Within DFT-PBE, AlAs2Ga2Sb (P1) is found to have an energy of mixing ΔE_mix (reference states: Ga3As2Sb and Al3As2Sb, both in space group Imm2) of 4.559 meV per atom.